Computed values

We ran r²SCAN on hexagonal CaEu2H6 (space group No. 174) and found that its total magnetic moment per atom is 1.56 μB/atom. We ran GGA-PBE on trigonal LaTiSbO6 (space group No. 149) and found that its total magnetic moment per atom is 0.00 μB/atom. When K2CoO2 (space group Ibam) is calculated with r²SCAN+rVV10, the total magnetic moment per atom is 0.00 μB/atom. When orthorhombic SrOsO2N (space group No. 46) is calculated with r²SCAN, the total magnetic moment per atom is 0.00 μB/atom. When trigonal HfO2 (hafnium oxide) (space group No. 164) is calculated with vdW-DF3-opt2, the total magnetic moment per atom is 0.00 μB/atom. We ran GGA-PBE on cubic RbSbCl6 (rubidium hexachloroantimonate(V)) (space group No. 216) and found that its total magnetic moment per atom is 0.00 μB/atom. When trigonal MnBe5 (space group No. 164) is calculated with r²SCAN, the total magnetic moment per atom is 0.00 μB/atom. When β-ThNi2P2 is calculated with r²SCAN, the total magnetic moment per atom is 0.00 μB/atom. When CuPt-ordered InAlP2 (space group R3m) is calculated with r²SCAN+rVV10, the total magnetic moment per atom is 0.00 μB/atom. We ran r²SCAN on hexagonal ordered Hf0.5Zr0.5O (space group No. 174) and found that its total magnetic moment per atom is 0.00 μB/atom. When monoclinic NaTl2VO4 (space group No. 11) is calculated with r²SCAN+rVV10, the total magnetic moment per atom is 0.00 μB/atom. When rhombohedral PbBiSe2I (space group No. 160) is calculated with rev-vdW-DF2, the total magnetic moment per atom is 0.00 μB/atom. When Ni2Se3S (space group R-3) is calculated with r²SCAN+rVV10, the total magnetic moment per atom is 0.00 μB/atom. When orthorhombic ordered CsBr0.3Cl0.7 (space group No. 65) is calculated with GGA-PBE, the total magnetic moment per atom is 0.00 μB/atom. When monoclinic HfSnF8 (space group No. 15) is calculated with r²SCAN+rVV10, the total magnetic moment per atom is 0.00 μB/atom. We ran HSE on NaYO2 (space group C2/c) and found that its total magnetic moment per atom is 0.00 μB/atom. When CsGaS2-mC16 (space group No. 15) is calculated with vdW-DF3-opt2, the total magnetic moment per atom is 0.00 μB/atom. When orthorhombic Sr2GeP4 (space group No. 43) is calculated with r²SCAN, the total magnetic moment per atom is 0.00 μB/atom. We ran GGA-PBE on tetragonal NiRh (space group No. 141) and found that its total magnetic moment per atom is 0.00 μB/atom. We ran r²SCAN on hexagonal lithium cadmium borate and found that its total magnetic moment per atom is 0.00 μB/atom. When orthorhombic Er7Ru2Po2 (space group No. 44) is calculated with r²SCAN (remark: 4f moments left out; the magnetic order is undecided), the total magnetic moment per atom is 0.14 μB/atom. When orthorhombic ScH2(BH4) (space group No. 50) is calculated with r²SCAN, the total magnetic moment per atom is 0.00 μB/atom. When MgCu2-type YNi2 is calculated with GGA-PBE, the total magnetic moment per atom is 0.00 μB/atom. When orthorhombic GdLuO3 (space group No. 62) is calculated with GGA-PBE, the total magnetic moment per atom is 0.00 μB/atom. When TlTaO3 (space group P4mm) is calculated with r²SCAN, the total magnetic moment per atom is 0.00 μB/atom. When orthorhombic CuMoI4 (space group No. 26) is calculated with r²SCAN+rVV10, the total magnetic moment per atom is 0.00 μB/atom. We ran HSE on rhombohedral LuGaO3 (space group No. 148) and found that its total magnetic moment per atom is 0.00 μB/atom. We ran r²SCAN on tetragonal Li4RhAlGe2 (space group No. 115) and found that its total magnetic moment per atom is 0.00 μB/atom. When BaAgTeF (space group P4/nmm) is calculated with r²SCANh, the total magnetic moment per atom is 0.00 μB/atom. We ran r²SCAN on tetragonal Pd3Pt3Cu2Zn4 (space group No. 123) and found that its total magnetic moment per atom is 0.00 μB/atom. We ran r²SCAN+rVV10 on triclinic K2CrBr4 (space group No. 2) and found that its total magnetic moment per atom is 0.00 μB/atom. We ran GGA-PBE on tetragonal Nb2RuIr (space group No. 139) and found that its total magnetic moment per atom is 0.00 μB/atom.